Calculated properties

RPBE//rev-vdW-DF2 predicts that the reaction Al(iPr-amd)(CH3)2* → Al(CH3)2* + iPr-amd* on Al/Cu-terminated θ-CuAl2(101) (iPr-amd: N,N'-diisopropylacetamidinate) (remark: the reactant is unbound in this method, so this means little) has a transition-state energy relative to the adsorbed reactant of 0.18 eV.
optB88-vdW//rev-vdW-DF2 predicts that Rh(cod)* ⟶ Rh(cyclo[CH₂CH₂CHCHCH₂CHCHCH])* + H* over rhodium(100) (cod: 1,5-cyclooctadiene) (remark: the same calculation in rev-vdW-DF2 missed its lab check) has a transition-state energy relative to the adsorbed reactant of 0.97 eV.
r2SCAN+rVV10//rev-vdW-DF2 predicts that the surface reaction MoCl₅_ads → MoCl₄_ads + Cl_ads on Mo(110) with 5.3 × 10¹⁴ cm⁻² of preadsorbed CO (supercell area of 1.12 nm²) (remark: the same calculation in rev-vdW-DF2 missed its lab check on clean surfaces' barriers; an adsorbed state may be short-lived; it may split as it lands) has a transition-state energy relative to the adsorbed reactant of 0.20 eV.
r2SCAN+rVV10//rev-vdW-DF2 gives the reaction IrCl(CO)3* → IrCl(CO)2* + CO* on Ir(111) precovered with 21.3 B per nm² (1.03 nm² cell) (remark: the same calculation in rev-vdW-DF2 missed its lab check on clean surfaces' barriers; the surface itself rearranges; an adsorbed state may be short-lived; the barrier may be too high, as the path starts above the reactants' lowest state; the search may have missed a lower arrangement of the layer) a transition-state energy relative to the adsorbed reactant of 1.09 eV.
optB88-vdW//rev-vdW-DF2 predicts that the reaction Ru(C2H5)Cp(CO)2* → RuCp(CO)2* + C2H5* on Ru(10-11) (remark: the same calculation in rev-vdW-DF2 missed its lab check) has a transition-state energy relative to the adsorbed reactant of 0.86 eV.